r2SCAN+U run on Fe₂O₄B warwickite in #14 finished: elastic shear modulus = 57 GPa, Young's modulus E = 153 GPa
DFT-r2SCAN run on Ga₂Si in #141 finished: formation energy = 0.39 eV/atom
G0W0 with spin-orbit coupling run on Pt₂AgSe₃ in #164 finished: calculated E_gap = 0.20 eV
DFT-r2SCAN run on Hf₄N₃ in #12 finished: ω_log (r2SCAN) = 22.5 meV, London magnetic penetration depth of the defect-free crystal from r2SCAN = 58 nm, ξ_clean (r²SCAN) = 375 nm, superconducting gap variation over the Fermi surface (r2SCAN) = 45 %, electron–phonon coupling constant times mean square phonon energy in r2SCAN = 609 meV²
r2SCAN, of the electrons alone, at long wavelengths run on CsK₂HoP₂O₈ in #164 finished: birefringence magnitude = 0.018, refraction index = 1.640
vdW-DF-cx run on SrMg3Ga2 in C2/m finished: volumetric mass density = 3.47 g/cm³, decomposition energy (negative if stable) = 19 meV per atom, total DOS at the Fermi energy = 0.37 per eV per atom
Boltzmann equation in r2SCAN, with Si's mass set to 72.6 run on Ga₂SiO₄F₂ in #62, temperature: 300, mass of: Si, mass: 72.6 finished: average lattice thermal conductivity at 300 K (BTE, r2SCAN) with the atomic mass of one element changed = 13.27 W/(m·K), phonon thermal conductivity κph in the highest-κ direction at 300 K, from the Boltzmann equation with r2SCAN and a modified mass for one element = 14.02 W/(m·K), lowest directional κL at 300 K (r2SCAN, phonon BTE, mass of one element altered) = 12.21 W/(m·K), κL,max/κL,min at 300 K (r²SCAN, BTE, mass of one element modified) = 1.15, r2SCAN BTE isotope-pure κph at T = 300 K, averaged over directions, with one element assigned a different mass = 13.35 W/(m·K), mean relative phonon linewidth at 300 K (BTE, r2SCAN, one element's mass changed) = 1.37 %
DFT-r2SCAN run on Sc₃O₂N in #71, (010) facet finished: E_vac − EF = 2.24 eV